Computed values

PBEsol gives Ba4Sr2O5N [#15] (distant dopant pair) a shortest N···N pair distance d_min of 6.603 Å. r2SCAN gives Hf8Zr2C7N [#9] (distant dopant pair) a shortest N···N pair distance d_min of 5.694 Å.